Calculations on hexagonal Li<sub>2</sub>Ti<sub>2</sub>Te<sub>3</sub> (lithium titanium telluride) (P6<sub>3</sub>/mmc, No. 194) with r²SCAN yield an E<sub>form</sub> of -0.87 eV atom⁻¹. Calculations on cubic Ca<sub>6</sub>Si<sub>2</sub>N (Fm-3m, No. 225) with r2SCAN+rVV10 yield an E<sub>form</sub> of -0.67 eV atom⁻¹. With r²SCAN, we obtain for trigonal YSi<sub>5</sub> (yttrium silicide) (P-3m1, No. 164) an E<sub>form</sub> of -0.29 eV atom⁻¹. With r2SCAN+U, we obtain for rhombohedral MgMn<sub>2</sub>MoO<sub>6</sub> (magnesium manganese molybdenum oxide) (R-3m, No. 166) an E<sub>form</sub> of -2.13 eV atom⁻¹. Calculations on orthorhombic HfRu<sub>2</sub>Se<sub>6</sub> (hafnium ruthenium selenide) (Pnnm, No. 58) with r2SCAN+rVV10 yield an E<sub>form</sub> of -0.59 eV atom⁻¹. With r2SCAN+U, we obtain for monoclinic Gd<sub>2</sub>MnCrO<sub>6</sub> (gadolinium manganese chromium oxide) (P2<sub>1</sub>/c, No. 14) an E<sub>form</sub> of -3.05 eV atom⁻¹. With r²SCAN, we obtain for triclinic CaAg<sub>2</sub>WS<sub>4</sub> (calcium silver tungsten sulfide) (P-1, No. 2) an E<sub>form</sub> of -0.96 eV atom⁻¹. With r2SCAN+rVV10, we obtain for tetragonal MgZrSnO<sub>4</sub> (magnesium zirconium tin oxide) (I4/mmm, No. 139) an E<sub>form</sub> of -2.73 eV atom⁻¹. With GGA-PBEsol, we obtain for tetragonal intermetallic Ti<sub>2</sub>PdIn (I4/mmm, No. 139) an E<sub>form</sub> of -0.37 eV atom⁻¹. Calculations on hexagonal Zr<sub>7</sub>C<sub>2</sub> (zirconium carbide) (P6<sub>3</sub>/mmc, No. 194) with r²SCAN yield an E<sub>form</sub> of -0.46 eV atom⁻¹. Calculations on Co2NiCu5 (R-3m) with r²SCAN yield an E<sub>form</sub> of 0.05 eV atom⁻¹. With r2SCAN+rVV10, we obtain for triclinic Be<sub>3</sub>Sb<sub>2</sub>P<sub>4</sub> (P1, No. 1) an E<sub>form</sub> of -0.18 eV atom⁻¹. Calculations on Sn3NbTe5 (Cm) with r2SCAN+rVV10 yield an E<sub>form</sub> of -0.33 eV atom⁻¹. Calculations on monoclinic LaGaMoO<sub>6</sub> (lanthanum gallium molybdenum oxide) (P2<sub>1</sub>/m, No. 11) with r²SCAN yield an E<sub>form</sub> of -2.60 eV atom⁻¹. With r²SCAN, we obtain for tetragonal intermetallic TiCu<sub>3</sub>Au<sub>2</sub> (I4/mmm, No. 139) an E<sub>form</sub> of -0.14 eV atom⁻¹. Calculations on orthorhombic HfRu<sub>2</sub>Te<sub>6</sub> (hafnium ruthenium telluride) (Pmn2<sub>1</sub>, No. 31) with r2SCAN+rVV10 yield an E<sub>form</sub> of -0.56 eV atom⁻¹. Calculations on tetragonal BaYCu<sub>2</sub>O<sub>5</sub> (barium yttrium copper oxide) (P4/mmm, No. 123) with r²SCAN yield an E<sub>form</sub> of -2.12 eV atom⁻¹. Calculations on ScAlSiO5 (P-1) with r²SCAN yield an E<sub>form</sub> of -3.35 eV atom⁻¹. Calculations on trigonal MgB<sub>3</sub>N<sub>3</sub>Se (P-3, No. 147) with r²SCAN yield an E<sub>form</sub> of -1.38 eV atom⁻¹. Calculations on hexagonal Sr<sub>6</sub>Ge (strontium germanide) (P-62m, No. 189) with r²SCAN yield an E<sub>form</sub> of -0.11 eV atom⁻¹. With r²SCAN, we obtain for Ca3LaAlAs4 (P-6m2) an E<sub>form</sub> of -1.20 eV atom⁻¹. With r²SCAN, we obtain for Y5Si2 (P1) an E<sub>form</sub> of -0.54 eV atom⁻¹. Calculations on LaCr3Sn (P21/m) with r²SCAN yield an E<sub>form</sub> of -0.26 eV atom⁻¹. Calculations on trigonal BeZrTe (beryllium zirconium telluride) (P-3m1, No. 164) with r²SCAN yield an E<sub>form</sub> of -0.52 eV atom⁻¹. With r2SCAN+rVV10, we obtain for LiInSe2 (Pmc21) an E<sub>form</sub> of -1.02 eV atom⁻¹. With r2SCAN+rVV10, we obtain for monoclinic Re<sub>2</sub>RuZn<sub>2</sub>P<sub>3</sub> (rhenium ruthenium zinc phosphide) (Pm, No. 6) an E<sub>form</sub> of -0.30 eV atom⁻¹. With r2SCAN+rVV10, we obtain for orthorhombic CrSeAt (Pmmn, No. 59) an E<sub>form</sub> of -0.63 eV atom⁻¹. With r²SCAN, we obtain for orthorhombic ZnFe<sub>2</sub>GeN<sub>4</sub> (I2<sub>1</sub>2<sub>1</sub>2<sub>1</sub>, No. 24) an E<sub>form</sub> of -0.22 eV atom⁻¹. Calculations on tetragonal AgCuFe<sub>2</sub>Se<sub>4</sub> (silver copper iron selenide) (I-4, No. 82) with r²SCAN yield an E<sub>form</sub> of -0.33 eV atom⁻¹. Calculations on monoclinic Ni<sub>4</sub>SbAs<sub>3</sub> (P2<sub>1</sub>/m, No. 11) with r²SCAN yield an E<sub>form</sub> of -0.26 eV atom⁻¹. Calculations on monoclinic PdCu<sub>2</sub>Sb<sub>2</sub> (palladium copper antimonide) (C2/m, No. 12) with r2SCAN+rVV10 yield an E<sub>form</sub> of -0.18 eV atom⁻¹. Calculations on hexagonal Al<sub>2</sub>TeSe (P6<sub>3</sub>mc, No. 186) with r2SCAN+rVV10 yield an E<sub>form</sub> of -0.59 eV atom⁻¹.